Calculated properties

We ran HSE06 on C on Si's site next to N on C's site in 4H-SiC (P63mc) (4H polytype, charge 0, spin 1/2, on the hexagonal site of C and the quasi-cubic site of Si, about Cs symmetry) and found that its net spin magnetization summed over all C sites is 0.74 electrons, its net spin magnetization summed over all N sites is 0.02 electrons and its net spin magnetization summed over all Si sites is 0.24 electrons.
We ran DD-PBE0 on HSE06 geometries on C on Si's site next to S on O's site in α-quartz SiO2 (P3221) (charge -1, spin 1/2, about C1 symmetry) (remark: a lower, rearranged state exists) and found that its net spin magnetization summed over all C sites is 0.68 electrons, its net spin magnetization summed over all O sites is 0.29 electrons, its net spin magnetization summed over all S sites is 0.00 electrons and its net spin magnetization summed over all Si sites is 0.03 electrons.
When a pair made of a niobium-on-hafnium substitution and a carbon-on-oxygen substitution in monoclinic hafnia (P21/c) (charge 0, spin 1/2, on the O site with 4 Hf at a mean 2.20 Å, about C1 symmetry) is calculated with HSE06 (remark: this charge is never the stable one), the net spin magnetization summed over all C sites is 0.70 electrons, the net spin magnetization summed over all Hf sites is 0.10 electrons, the net spin magnetization summed over all Nb sites is -0.01 electrons and the net spin magnetization summed over all O sites is 0.22 electrons.
We ran HSE06 on a platinum substitutional in cubic diamond (carbon) (charge +1, spin 1/2, about C3v symmetry) and found that its net spin magnetization summed over all C sites is 0.77 electrons and its net spin magnetization summed over all Pt sites is 0.23 electrons.
We ran DD-PBE0 on HSE06 geometries on a pair made of a tin-on-gallium substitution and a carbon-on-oxygen substitution in monoclinic gallium(III) oxide (charge 0, spin 1/2, on the Ga site with 6 O at a mean 2.00 Å and the O site with 3 Ga at a mean 1.87 Å, about Cs symmetry) (remark: this charge is never the stable one) and found that its net spin magnetization summed over all C sites is 0.82 electrons, its net spin magnetization summed over all Ga sites is 0.02 electrons, its net spin magnetization summed over all O sites is 0.15 electrons and its net spin magnetization summed over all Sn sites is 0.01 electrons.
When a pair made of a magnesium-on-hafnium substitution and a carbon-on-oxygen substitution in HZO (HfZrO4) (Pc) (polar orthorhombic phase, Hf and Zr in alternate (001) planes, charge -1, spin 1/2, on the O site with 2 Hf and 1 Zr at a mean 2.11 Å, about C1 symmetry) is calculated with PBEsol on HSE06 geometries, the net spin magnetization summed over all C sites is 0.56 electrons, the net spin magnetization summed over all Hf sites is 0.07 electrons, the net spin magnetization summed over all Mg sites is 0.01 electrons, the net spin magnetization summed over all O sites is 0.28 electrons and the net spin magnetization summed over all Zr sites is 0.08 electrons.
We ran PBEsol on HSE06 geometries on a pair made of a germanium vacancy and a carbon substitutional in germanium-I (at the measured lattice, charge -2, spin 1, about Cs symmetry) and found that its net spin magnetization summed over all C sites is 0.34 electrons and its net spin magnetization summed over all Ge sites is 1.66 electrons.